First-principles data

triclinic Na₄TeO₅ in P-1, #2, (001) biaxial strain, ε = +3.6%
functional: PBEsol
total energy per atom referenced to zero strain: 10.30 meV/atom
average of the two in-plane principal stresses (tension taken as positive): 3.551 GPa

tetragonal HfZr₃O₈ in P-4m2, #115, -1.6% [001] uniaxial strain
functional: MACE-MPA-0 (machine-learned potential)
average volume per atom: 11.5 Å³/atom

GeAsSe, atomically thin sheet
functional: r2SCAN
ionization energy: 5.93 eV

ZrMoN2 in R-3m, on the lattice of TiMoN2
functional: PBEsol
average nearest-neighbour interatomic distance: 2.111 Å
average distance from the Zr site to its 6 nearest neighbors: 2.146 Å

BaMgAsF in P4/nmm
functional: SCAN
remark: doubtful: it includes the strain energy of another functional's geometry
enthalpy of formation: -2.28 eV per atom

monoclinic Sc₂Sb₂SeTe₅ in Cm, #8
functional: PBE+D3(BJ)
enthalpy of formation: -0.70 eV per atom

trigonal Hf₂MoN₃ in P-3m1, #164
functional: PBE
enthalpy of formation: -1.19 eV per atom

hexagonal RbCoP₃O₉ in P-6c2, #188
functional: PBE+U
unit-cell parameter a: 6.812 Å
lattice constant c: 9.972 Å